non-crystalline InGaZnO4 formed by cooling at 3 kelvin per picosecond, O atom (bonded to 3 In and 1 Ga; 2.82 Å from the defect) at an O vacancy (charge 0; the missing O was bonded to 3 In and 1 Zn; nearest metals Zn at 1.7 Å, In at 1.8 Å, In at 2.6 Å, In at 3.1 Å and In at 3.3 Å)
functional: DFT (r2SCAN)
remark: such values missed their lab check; a learned potential made the glass
¹⁷O quadrupolar coupling constant C_Q: -3.66 MHz
EFG tensor asymmetry: 0.04